DFT results

formula & symmetry & method & result & measured \\
\hline
ZrTi3 & Imm2 & DFT (PBE) & ρ 5.163 g cm⁻³; mean nearest-neighbour (NN) spacing 2.930 Å; a 3.037 Å; lattice parameter b 9.568 Å; cell length c 5.199 Å; average distance d$_{avg}$ from Zr to the 12 nearest atoms 2.996 Å & - \\
Sc$_2$Co$_2$SnSi & Fmm2, no. 42 & DFT (PBE) & ρ 6.009 g cm⁻³; mean nearest-neighbour (NN) spacing 2.549 Å; a 5.315 Å; lattice parameter b 8.113 Å; cell length c 9.089 Å; average distance d$_{avg}$ from Sn to the 4 nearest atoms 2.599 Å & - \\
Ga$_5$P$_2$N$_2$As & Cm, no. 8 & DFT (PBE) & ρ 4.956 g cm⁻³; mean nearest-neighbour (NN) spacing 2.114 Å; a 12.21 Å; lattice parameter b 3.657 Å; cell length c 8.924 Å; β angle of the conventional unit cell 120.2 ° & - \\
Hf4Ni4Pb3Si & P-43m & DFT (PBEsol) & ρ 12.16 g cm⁻³; mean nearest-neighbour (NN) spacing 2.566 Å; a 6.022 Å; average distance d$_{avg}$ from Si to the 4 nearest atoms 2.479 Å; average distance d$_{avg}$ from Pb to the 4 nearest atoms 2.653 Å & - \\
Al5InN6 & C2/m & DFT (PBE) & ρ 4.989 g cm⁻³; mean nearest-neighbour (NN) spacing 2.049 Å; a 15.44 Å; lattice parameter b 2.959 Å; cell length c 5.155 Å; β angle of the conventional unit cell 109.4 ° & - \\
Cs2PbGeBr6 & Fm-3m & DFT (PBEsol) & ρ 4.677 g cm⁻³; mean nearest-neighbour (NN) spacing 3.007 Å; a 11.33 Å; average distance d$_{avg}$ from Br to the 2 nearest atoms 2.833 Å & - \\
Ba$_2$TiSnO$_6$ & Fm$\bar{3}$m, no. 225 & DFT (PBEsol) & ρ 6.672 g cm⁻³; mean nearest-neighbour (NN) spacing 2.166 Å; a 8.117 Å; average distance d$_{avg}$ from Ba to the 12 nearest atoms 2.870 Å & - \\
Ti$_4$C$_3$N & Pm$\bar{3}$m, no. 221 & DFT (PBEsol) & ρ 5.154 g cm⁻³; mean nearest-neighbour (NN) spacing 2.135 Å; a 4.269 Å; average distance d$_{avg}$ from N to the 6 nearest atoms 2.135 Å; average distance d$_{avg}$ from C to the 6 nearest atoms 2.135 Å & - \\
Al$_2$HfMoO$_8$ & Cm, no. 8 & DFT (r2SCAN) & ρ 5.319 g cm⁻³; mean nearest-neighbour (NN) spacing 1.827 Å; a 12.21 Å; lattice parameter b 3.786 Å; cell length c 6.456 Å; β angle of the conventional unit cell 107.3 ° & - \\
L12 AgAu3 & Pm-3m & DFT (PBE) & ρ 16.25 g cm⁻³; mean nearest-neighbour (NN) spacing 2.933 Å; a 4.148 Å; average distance d$_{avg}$ from Ag to the 12 nearest atoms 2.933 Å; average distance d$_{avg}$ from Au to the 12 nearest atoms 2.933 Å & - \\
Bi$_2$SeS$_2$ & Pm, no. 6 & PBE+D3(BJ) & ρ 7.046 g cm⁻³; mean nearest-neighbour (NN) spacing 2.796 Å; a 7.020 Å; lattice parameter b 4.057 Å; cell length c 9.567 Å; β angle of the conventional unit cell 103.9 ° & - \\
HfZr$_2$TiS$_4$O$_4$ & C2, no. 5 & DFT (PBEsol) & ρ 4.738 g cm⁻³; mean nearest-neighbour (NN) spacing 2.094 Å; a 7.140 Å; lattice parameter b 11.73 Å; cell length c 5.063 Å; β angle of the conventional unit cell 96.61 ° & - \\
Sn$_3$Ge$_2$C$_3$ & Cmm2, no. 35 & DFT (PBEsol) & ρ 6.139 g cm⁻³; mean nearest-neighbour (NN) spacing 1.996 Å; a 5.991 Å; lattice parameter b 7.283 Å; cell length c 6.663 Å; average C nearest-neighbor distance 1.401 Å & - \\
V$_2$TaNbO$_8$ & Immm, no. 71 & DFT (PBE) & ρ 6.214 g cm⁻³; mean nearest-neighbour (NN) spacing 2.001 Å; a 6.040 Å; lattice parameter b 6.620 Å; cell length c 6.734 Å; average distance d$_{avg}$ from Nb to the 6 nearest atoms 2.012 Å & - \\
SnSO & Pna2$_1$, no. 33 & DFT (PBE) & ρ 5.019 g cm⁻³; mean nearest-neighbour (NN) spacing 2.195 Å; a 5.904 Å; lattice parameter b 7.005 Å; cell length c 5.336 Å; average distance d$_{avg}$ from O to the 3 nearest atoms 2.323 Å & SnSO (phase not stated): density = 5.31 g/cm³ (experimental, not X-ray) \\
MgCd$_2$O$_3$ & Cm, no. 8 & DFT (r2SCAN) & ρ 5.551 g cm⁻³; mean nearest-neighbour (NN) spacing 2.062 Å; a 12.81 Å; lattice parameter b 3.462 Å; cell length c 8.296 Å; β angle of the conventional unit cell 104.9 ° & - \\
In3Ga3AsP4Sb & Pm & DFT (PBE) & ρ 4.737 g cm⁻³; mean nearest-neighbour (NN) spacing 2.489 Å; a 7.230 Å; lattice parameter b 4.166 Å; cell length c 10.18 Å; β angle of the conventional unit cell 90.65 ° & - \\
NaLiI6O16 & P-4 & DFT (PBE) & ρ 4.407 g cm⁻³; mean nearest-neighbour (NN) spacing 1.893 Å; a 8.090 Å; cell length c 6.030 Å; average distance d$_{avg}$ from Na to the 4 nearest atoms 2.379 Å; average distance d$_{avg}$ from Li to the 4 nearest atoms 2.281 Å & - \\
Al$_4$In$_2$PAs$_5$ & Pm, no. 6 & DFT (r2SCAN) & ρ 4.260 g cm⁻³; mean nearest-neighbour (NN) spacing 2.460 Å; a 7.081 Å; lattice parameter b 4.091 Å; cell length c 10.00 Å; β angle of the conventional unit cell 90.13 ° & - \\
AgPd3 & Pm-3m & DFT (PBE) & ρ 11.19 g cm⁻³; mean nearest-neighbour (NN) spacing 2.819 Å; a 3.987 Å; average distance d$_{avg}$ from Ag to the 12 nearest atoms 2.819 Å; average distance d$_{avg}$ from Pd to the 12 nearest atoms 2.819 Å & - \\
Y$_2$Lu$_2$SO$_5$ & C2, no. 5 & DFT (r2SCAN) & ρ 6.725 g cm⁻³; mean nearest-neighbour (NN) spacing 2.230 Å; a 10.08 Å; lattice parameter b 5.983 Å; cell length c 6.583 Å; β angle of the conventional unit cell 127.2 ° & - \\
SrCa$_3$Hg$_2$Sn$_2$ & P$\bar{4}$m2, no. 115 & DFT (PBE) & ρ 5.923 g cm⁻³; mean nearest-neighbour (NN) spacing 3.352 Å; a 5.534 Å; cell length c 7.749 Å; average distance d$_{avg}$ from Sr to the 8 nearest atoms 3.427 Å; average distance d$_{avg}$ from Ca to the 8 nearest atoms 3.363 Å & - \\
ScInGa$_2$O$_6$ & Cm, no. 8 & DFT (PBEsol) & ρ 5.643 g cm⁻³; mean nearest-neighbour (NN) spacing 1.940 Å; a 12.13 Å; lattice parameter b 3.136 Å; cell length c 6.360 Å; β angle of the conventional unit cell 106.0 ° & - \\
Mg4Cr4P4Br3Cl & Imm2 & DFT (PBEsol) & ρ 3.072 g cm⁻³; mean nearest-neighbour (NN) spacing 2.429 Å; a 7.543 Å; lattice parameter b 8.787 Å; cell length c 11.49 Å; average distance d$_{avg}$ from Br to the 4 nearest atoms 2.664 Å & - \\